Calculated properties

WS3 (P4/nmm, No. 129) | PBEsol | energy per atom referenced to the P6/mmm structure: 3.87 meV per atom